Simulation summary

crystal	symmetry	case	functional	remark	surface energy σ [J/m2]	lab value
InYB2N4	Cm	(0 1 0) facet, film thickness 4.3 Å	PBE	-	1.07	-
Mo2W5	C2/m	(0 0 1) facet, film thickness 15.8 Å	PBE	-	3.36	-
Ga2InAs2Sb	P3m1	(11-20) facet, film thickness 4.2 Å	PET-OMAD-S (machine-learned potential)	-	0.46	-
HfTa2Ge2Si4	C222	(001) surface, 13.4 Å film	PBEsol	-	2.68	-
bcc molybdenum	-	(1 1 1) facet, film thickness 5.4 Å	LDA	doubtful: it includes the strain energy of another functional's geometry	3.53	Mo (Im-3m): mean surface energy 2.6 J/m²
CoReP	Pnma	(0 1 0) facet, film thickness 7.5 Å	PW91	doubtful: it includes the strain energy of another functional's geometry	2.30	-
Al3Ir	Pm-3m	(1 1 1) facet, film thickness 6.7 Å	r²SCAN	doubtful: it includes the strain energy of another functional's geometry	1.06	-
PtRh	R-3m	(10-10) facet, film thickness 5.5 Å	r²SCAN	-	2.19	-
SrBaF2Cl2	Imma	(1 1 0) facet, film thickness 4.3 Å	revTPSS	doubtful: it includes the strain energy of another functional's geometry	0.26	-
Na2S	Pnma	(001) surface, 12.5 Å film	PBE+D4	doubtful: it includes the strain energy of another functional's geometry	0.45	-
Heusler Pd2LiGe	-	(1 1 0) facet, film thickness 4.2 Å	LDA	doubtful: it includes the strain energy of another functional's geometry	1.09	-
rock salt lead telluride	Fm-3m	(1 1 0) facet, film thickness 4.6 Å	PET-MAD-S 1.6 (machine-learned potential)	-	0.22	-
TaB (tantalum monoboride)	Cmcm	(0 0 1) facet, film thickness 6.3 Å	PBEsol	-	3.83	-
In4NP3	R3m	(11-20) facet, film thickness 8.1 Å	SevenNet-l3i5 (machine-learned potential)	-	0.46	-
ilmenite-type cadmium metastannate	-	(11-20) facet, film thickness 5.5 Å	AM05	doubtful: it includes the strain energy of another functional's geometry	1.05	-
corundum-type indium oxide	-	(0001) facet, film thickness 9.6 Å	rSCAN	doubtful: it includes the strain energy of another functional's geometry	1.45	-
FePtNi	Imm2	(100) surface, 4.0 Å film	EAM (force field)	-	2.68	-
MoN (molybdenum mononitride)	I4/mmm	(1 1 0) facet, film thickness 8.0 Å	PBE	-	1.62	-
TiWO4	Cmmm	(1 0 0) facet, film thickness 6.7 Å	PBE	-	0.63	-
In2GaAl2P5	R3m	(11-20) surface, 4.0 Å film	PBEsol	doubtful: it includes the strain energy of another functional's geometry	0.64	-
α-tungsten trioxide	P4/ncc	(1 0 0) facet, film thickness 8.0 Å	PBE	-	0.78	-
pyrite-type RuS2	Pa-3	(001) surface, 11.2 Å film	SevenNet-0 (machine-learned potential)	-	0.47	-
Zn2HgTe3	P3m1	(11-20) facet, film thickness 4.4 Å	PET-OMat-S+D3(BJ) (machine-learned potential)	-	0.31	-
MnCo	P-6m2	(11-20) surface, 7.3 Å film	PBEsol	doubtful	3.83	-
LiCdO2	R-3m	(11-20) surface, 6.4 Å film	vdW-DF-C09	doubtful: it includes the strain energy of another functional's geometry	1.36	-
Ag3Li	I4/mmm	(1 0 0) facet, film thickness 5.9 Å	MACE-MPA-0 (machine-learned potential)	-	0.73	-
CdZnSe2	R3m	(11-20) surface, 10.3 Å film	AM05	doubtful: it includes the strain energy of another functional's geometry	0.32	-
rock salt yttrium nitride	Fm-3m	(1 1 0) facet, film thickness 6.9 Å	TPSS	doubtful: it includes the strain energy of another functional's geometry	2.19	-
Ta2NbSi6	C222	(001) surface, 6.6 Å film	RPBE	doubtful: it includes the strain energy of another functional's geometry	2.27	-
Ta2C (tantalum hemicarbide)	R-3m	(10-11) facet, film thickness 13.2 Å	r2SCAN+SOC	doubtful: it includes the strain energy of another functional's geometry	2.62	-
Ni2Ge (dinickel germanide)	P63/mmc	(10-10) facet, film thickness 3.4 Å	PBEsol	-	1.80	-
NiCoFe	I4mm	(1 0 0) facet, film thickness 5.0 Å	SevenNet-0 (machine-learned potential)	-	2.00	-